Simulation summary

## wurtzite AlN in P63mc, K on Al's site, charge -2
r2SCAN results
distance from K to N (the 3 nearest N): 2.35 Å
stretching force constant between K and N (the 3 nearest N): 6.8 eV/Å²
distance from K to N (the 4th nearest N): 2.41 Å
stretching force constant between K and N (the 4th nearest N): 5.6 eV/Å²